{"compound": "atomic F adsorbed on Ni/Si-terminated NiSi(111)", "method": "rev-vdW-DF2", "remark": "this method missed its lab check", "E_ads (negative if bound) [eV]": -5.65, "formation energy with HF(g) and H2(g) as reference states [eV]": -1.76}
{"compound": "monoclinic HfO2", "space_group": "P21/c", "system": "As on O's site, charge 0, spin 1/2, on the O site with 3 Hf at a mean 2.08 Å, about C1 symmetry, nucleus: Hf with 6 O at 2.06 to 2.28 Å and 1 As at 2.50 Å, 2.5 Å from the atom with the most spin", "method": "r2SCAN on HSE06 geometries", "remark": "this charge is never the stable one; the isotropic part lacks core polarization", "A_iso(¹⁷⁷Hf) [MHz]": 87.0, "dipolar ¹⁷⁷Hf hyperfine coupling constant T (A∥ = a_iso + 2T) [MHz]": 8.14}
{"compound": "amorphous Ta2O5 network", "system": "reaction Ta-O + H2O → Ta-OH + H-O of one molecule with one Ta-O bond, at one 1.85 Å bond picked for a low transition state, with the attacked Ta bonded to 5 O, and the leaving O to 2 Ta at an angle of 134° to the bond", "method": "r2SCAN+rVV10", "remark": "a learned potential made the glass; other bonds change too; the attacked bond doesn't fully break", "zero-point energy correction to the reaction energy (relative to the free gas and the empty glass) [eV]": 0.11}
{"compound": "monoclinic CuAl", "space_group": "C2/m", "system": "(201) facet, outer planes as cut: Al/Al/AlCu/Cu3 at depths of 0.0/0.7/0.8/1.5 Å, axes: 12.1 × 4.1 × 6.9 Å", "method": "r2SCAN+rVV10//rev-vdW-DF2", "remark": "not checked against measurements", "work function [eV]": 4.54}
{"compound": "sapphire (alumina)", "system": "Cu dopant on an Al site, charge 0, spin 1, about C3 symmetry, nucleus: O with 3 Al at 1.84 to 1.95 Å and 1 Cu at 1.93 Å, 1.93 Å from the atom with the most spin, mean of 3 alike", "method": "DD-PBE0 on HSE06 geometries", "isotropic hyperfine interaction with the oxygen-17 nucleus [MHz]": -28.4, "b(¹⁷O) in A∥ = a + 2b [MHz]": -12.7, "quadrupolar coupling constant χ of oxygen-17 [MHz]": -3.56, "Voronoi spin population of the atom [electrons]": 0.133}
{"compound": "the gas-phase reaction NbCl5(NHMe2) → NbCl5 + HNMe2", "method": "ωB97M-V//PBE0-D3(BJ)", "remark": "not checked against measurements", "reaction enthalpy for bond cleavage at 298 K [kJ/mol]": 118.9, "Δ_rG (298 K, 1 bar) [kJ/mol]": 68, "Δ_rG (500 K, 1 bar) [kJ/mol]": 32, "Δ_rG (700 K, 1 bar) [kJ/mol]": -2}
{"compound": "amorphous InGaZnO4", "system": "Ga atom (bonded to 4 O; 2.99 Å from the defect) at an O vacancy holding two H (charge +2; as one H on metal and a hydroxyl; the missing O was bonded to 2 In, 1 Ga and 1 Zn; nearest metals In at 2.0 Å, Zn at 2.1 Å, Ga at 2.3 Å, In at 2.8 Å and Zn at 3.2 Å)", "method": "HSE06 on r2SCAN geometries", "remark": "such values missed their lab check; a learned potential made the glass", "⁷¹Ga quadrupole coupling constant (C_Q) [MHz]": 21.2}
{"compound": "aqueous-phase complexation of [GeCl5(H2O)]⁻ with Cl⁻ yielding [GeCl6]²⁻ and H2O", "method": "ωB97M-V/SMD//B3LYP-D4 with 12 explicit outer waters plus a DLPNO-CCSD(T) correction found without them", "remark": "the same calculation in ωB97M-V/SMD missed its lab check; the method's mean absolute error on like measurements is 2.3 log units", "log10 K_assoc at T = 25 °C": -5.2}
{"compound": "a 2-atom Cu cluster on monolayer WS2", "system": "lowest heaped or upright form", "method": "r2SCAN+rVV10", "shortest Cu-Cu bond length in the cluster [Å]": 2.22, "shortest bond length to surface S [Å]": 2.28, "Bader net charge on the supported cluster (positive = electron-deficient) [e]": 0.18, "total Hirshfeld spin moment of the cluster [Bohr magnetons]": 0.0, "adhesion energy relative to the free cluster frozen in its supported geometry (positive = bound) [eV]": 1.54}
{"compound": "rearranged form of amorphous Si3N4 with F and NH, after replacing 5.2 N per nm² by 3 F each", "system": "1.16 nm² cell", "method": "r2SCAN+rVV10", "remark": "a rebuilt layer, which a real surface needn't reach; one patch of a glass that a learned potential made", "broken back-bond count per simulation cell": 3}
{"compound": "Mo(110), with half a layer of O in threefold hollows (2×1)", "system": "C atom (in C4H9S; bonded to 2 H, C and S) of reacted BuSH (split into C4H9S (on Mo) and H (on Mo)), coverage 0.89 per nm²", "method": "RPBE ΔSCF on r2SCAN+rVV10 geometries", "remark": "not checked against measurements; other products may be lower", "core-level C 1s binding-energy shift (relative to C bonded to 2 H, C and S in gaseous BuSH, after adding the adsorbate-free surface's work function) [eV]": -1.68}
{"compound": "bond scission of adsorbed CHNHC that gives CNHC* and H* on nickel (111)", "method": "RPBE//rev-vdW-DF2", "remark": "not checked against measurements", "reaction energy relative to isolated adsorbed species, without coadsorbate interactions [eV]": 0.26}
{"compound": "HfO2:In (Pca2₁, 6.25% cation-site substitution, 1.56% of O sites vacant for charge balance)", "system": "(001) film at 0% biaxial strain, one quasi-random Hf30In2O63 cell", "method": "r2SCAN+rVV10", "remark": "not checked against measurements", "lattice constant a [Å]": 5.232, "cell length b [Å]": 5.028, "unit-cell edge c [Å]": 5.062}
{"compound": "La2Al2I", "space_group": "P63/mmc", "system": "r2SCAN structure", "method": "LAK + Boltzmann transport with a constant mean free path", "remark": "not checked against measurements; without dispersion, so weakly bound layers or chains may lie too far apart", "three-axis-averaged transverse orbital Δρ/ρ(0) at Bℓ = 100 T nm (ℓ the mean free path) [%]": 0.53, "three-axis-averaged transverse orbital Δρ/ρ(0) at Bℓ = 1000 T nm (ℓ the mean free path) [%]": 30, "longitudinal orbital MR ratio [ρ(B) − ρ(0)]/ρ(0) at Bℓ = 100 T nm, three-axis mean [%]": 0.41, "longitudinal orbital MR ratio [ρ(B) − ρ(0)]/ρ(0) at Bℓ = 1000 T nm, three-axis mean [%]": 12}
{"compound": "amorphous MoO3, OH coverage 4.1 nm⁻² (native MoOx model)", "system": "reaction RuO4 → RuO4 (which only trades O with the surface, and is left with no bond to it), 1.46 nm² cell", "method": "HSE06-D3(BJ)//r2SCAN+rVV10", "remark": "not checked against measurements; a product has no bond to the surface, and might desorb; one patch of a glass that a learned potential made", "ΔE_r for forming the adsorbed products from the non-interacting reactants [eV]": -0.41}
{"compound": "gas-phase reaction HMe-amd → CH3NC(CH3)NCH2 + H2", "system": "HMe-amd: N,N'-dimethylacetamidine", "method": "r2SCAN-D4//PBE0-D3(BJ)", "remark": "the same calculation in ωB97M-V missed its lab check on main-group barriers", "single-step activation enthalpy at 298 K [kJ/mol]": 290.4}